With r²SCAN, we obtain for O in an interstitial position complexed with a P substitutional in diamond-cubic germanium (at the measured lattice, charge +1, atom: Ge with 1 O at 1.84 Å and 3 Ge at 2.42 to 2.43 Å, 1.8 Å from the defect) a Ge Bader charge q (ground state) of 0.50 e and a change in Ge Bader charge relative to the perfect crystal of 0.50 e.
With r²SCAN, we obtain for an extra Ge atom in hydrogenated amorphous silicon carbonitride (SiCN:H) with 39% H (charge 0, mean over cells) (remark: the glass is a bond-switching model) a q_Bader(Ge) at the migration saddle of 0.54 e, a N↑ − N↓ at the saddle point of migration of 0 Bohr magnetons, a d_min(Ge–X), X = any atom, migration saddle point of 1.74 Å and a strain energy of the amorphous host at the migration saddle point of 3.17 eV.
With r²SCAN, we obtain for Ge_C at the (111) CTB in C (carbon) (Fd-3m) (charge state 0) a Bader charge of Ge at the site nearest the fault plane of 1.68 e, a nearest-neighbor distance of Ge on the site nearest the fault plane of 1.771 Å, a Bader charge of Ge far from the fault of 1.70 e, a shortest bond length of Ge in the bulk-like region away from the fault of 1.767 Å and a ΔV_rel at a site remote from the fault plane of 11.1 Å³.
Calculations on Ge substituting for Si at an extrinsic stacking fault (ESF) on (111) in Si (silicon) (Fd-3m) (charge state 0) with r2SCAN (VASP) yield a Bader charge of Ge at the site nearest the fault plane of -0.4 e, a minimum Ge–Si separation for the site nearest the fault plane of 2.386 Å, an off-site shift Δr(Ge) at the site closest to the fault of 0.00 Å, a Bader charge of Ge far from the fault of -0.4 e, a distance from Ge to its nearest Si neighbor in the bulk-like region far from the fault of 2.391 Å and an off-center displacement of Ge far from the fault of 0.00 Å.
Calculations on a surface Ge atom (bonded to 3 Si, and to Al of the adsorbate; 0.3 Å below the adsorbate-free surface's top heavy atom) beside reacted AlMe3 (split into C2H6Al (on Ge and Si) and CH3 (on Si)) on bare Si0.5Ge0.5(100), with buckled dimers (p(2×2)) (coverage 0.82 per nm²) with r2SCAN on r2SCAN+rVV10 geometries (remark: one random arrangement of the alloy; other products may be lower) yield a ground-state q_Bader(Ge) of -0.78 e and a Bader charge of Ge with the core hole (hole charge included) of -1.20 e.
Calculations on C-site O complexed with Si-site Ge in 4H-silicon carbide (P6_3mc) (4H polytype, charge 0, on the Si site with 4 C at 1.89 to 1.90 Å and the C site with 4 Si at 1.89 Å, atom: Ge with 3 C at 1.96 to 2.07 Å and 1 O at 2.45 Å, part of the defect) with r²SCAN yield a Ge Bader charge q (ground state) of 1.04 e.
With r2SCAN (VASP), we obtain for Ge substituting for In at an intrinsic stacking fault (ISF) on (111) in InSb (indium antimonide) (F-43m) (charge state +1) a Bader charge of Ge at the site nearest the fault plane of 0.1 e, a minimum Ge–Sb separation for the site nearest the fault plane of 2.706 Å, an off-site shift Δr(Ge) at the site closest to the fault of 0.01 Å, a Bader charge of Ge far from the fault of 0.1 e, a distance from Ge to its nearest Sb neighbor in the bulk-like region far from the fault of 2.709 Å and an off-center displacement of Ge far from the fault of 0.00 Å.
Calculations on an extra Ge atom in amorphous Al2O3 (charge +4, mean over cells' lowest sites) with r²SCAN (remark: a learned potential made the glass) yield a q_Bader(Ge) of 2.51 e and a net magnetic moment (spin) of 0 Bohr magnetons.
With r²SCAN, we obtain for Ge interstitial in a-Ti42C17N41 (largest-void insertion with ionic relaxation, mean of the per-site values) (remark: a learned potential made the glass) a Bader charge of Ge at the transition state of the easiest hop of 0.53 e, a V_B(Ge) at the TS of the lowest-E_a hop of 17.3 Å³, a magnetic moment of Ge at the saddle point of the jump with the lowest migration barrier of 0.0 Bohr magnetons and a first-neighbor distance of Ge at the saddle of the hop with the lowest activation energy of 1.89 Å.
Calculations on Ge on Al's site at the antiphase boundary on (112) in RuAl (Pm-3m) (with a shift of 1/2[11-1], after sliding sideways from the ideal structure) with r²SCAN yield a Bader charge of Ge at the site nearest the fault plane of -0.13 e, a nearest-neighbor distance of Ge on the site nearest the fault plane of 2.46 Å, a Bader charge of Ge far from the fault of 0.24 e, a shortest bond length of Ge in the bulk-like region away from the fault of 2.554 Å and a ΔV_rel at a site remote from the fault plane of 0.1 Å³.
With r²SCAN, we obtain for Ge_Ta at the (112) CTB in Ta (tantalum) (Im-3m) (after shear displacement parallel to the boundary plane, starting from the ideal structure) a Bader charge of Ge at the site nearest the fault plane of -1.05 e, a nearest-neighbor distance of Ge on the site nearest the fault plane of 2.813 Å, a Bader charge of Ge far from the fault of -1.07 e, a shortest bond length of Ge in the bulk-like region away from the fault of 2.864 Å and a ΔV_rel at a site remote from the fault plane of -3.0 Å³.
Calculations on Ge substituting for Ga at an extrinsic stacking fault (ESF) on (111) in GaAs (gallium arsenide) (F-43m) (charge state +1) with r2SCAN (VASP) yield a Bader charge of Ge at the site nearest the fault plane of 0.5 e, a minimum Ge–As separation for the site nearest the fault plane of 2.457 Å, an off-site shift Δr(Ge) at the site closest to the fault of 0.01 Å, a Bader charge of Ge far from the fault of 0.5 e, a distance from Ge to its nearest As neighbor in the bulk-like region far from the fault of 2.461 Å and an off-center displacement of Ge far from the fault of 0.00 Å.
Calculations on Ge_W at the (112) CTB in W (tungsten) (Im-3m) with r²SCAN yield a Bader charge of Ge at the site nearest the fault plane of -0.42 e, a nearest-neighbor distance of Ge on the site nearest the fault plane of 2.765 Å, a Bader charge of Ge far from the fault of -0.43 e, a shortest bond length of Ge in the bulk-like region away from the fault of 2.766 Å and a ΔV_rel at a site remote from the fault plane of -1.5 Å³.
With r2SCAN on r2SCAN+rVV10 geometries, we obtain for a Ge atom (bonded to 3 H and Ge; one of 2 alike) of gaseous digermane (Ge2H6) (isolated gas-phase molecule) a ground-state q_Bader(Ge) of 0.93 e and a Bader charge of Ge with the core hole (hole charge included) of 0.86 e.
With r²SCAN, we obtain for a vacancy on the Ge sublattice in alpha-quartz germanium dioxide (charge 0, atom: Ge with 4 O at 1.73 to 1.82 Å, 1.7 Å from the defect) a Ge Bader charge q (ground state) of 2.48 e and a change in Ge Bader charge relative to the perfect crystal of -0.04 e.
Calculations on substitutional Ge solute on the N site at the (0001) growth fault (I1) in GaN (gallium nitride) (P6_3mc) (charge state -1) with r²SCAN yield a Bader charge of Ge at the site nearest the fault plane of -0.80 e, a nearest-neighbor distance of Ge on the site nearest the fault plane of 2.21 Å, a Bader charge of Ge far from the fault of -0.81 e and a shortest bond length of Ge in the bulk-like region away from the fault of 2.21 Å.